DFT results

Q: What does DFT (r2SCAN) give for the (001) surface of HfAs (space group Cmcm) (4.4 Å film)?
A: The DOS within ~0.2 eV of EF is 0.384 states/eV per atom.

Task: estimate the DFT (r2SCAN) result for an AgCuAl(010) slab (space group P2_1/m, monoclinic) (d_slab = 4.4 Å).
Answer: work function 4.7 eV

Q: What does r²SCAN+D3(BJ) give for a freestanding sheet of niobium tetrafluoride (space group I4/mmm, tetragonal) (thickness of 2 layers)?
A: The theoretical band gap is 0.0 eV.

Q: What does DFT (r2SCAN) give for the (100) surface of Ca6GaAl (space group I4/mmm) (10.5 Å film)?
A: The nearest-neighbor distance averaged over all atoms is 3.275 Å, the distance between the top and bottom atomic planes of the slab is 8.088 Å and the minimum interatomic distance is 3.062 Å.

Q: What does r²SCAN+SOC give for a neutral As vacancy defect (Vac_As) in CsCuAs (space group C2/m, monoclinic) (supercell of 36 atoms)?
A: The DOS within ~0.4 eV of EF is 0.503 states/eV per atom.

Q: What does WC give for an Au4GeBi2(010) slab (space group P2_1/m, monoclinic) (d_slab = 9.2 Å) (remark: doubtful: it includes the strain energy of another functional's geometry)?
A: The surface energy σ is 0.9 J/m².

Task: estimate the DFT (r2SCAN) result for a Ti3Ru4Zn(11-20) slab (space group R-3m, rhombohedral) (d_slab = 8.6 Å).
Answer: work function 4.6 eV

Q: What does BEEF-vdW give for a (100) thin film of TaW4Mo4 (~10 Å thick, indexed on the ordered crystal's axes)?
A: The work function is 4.3 eV.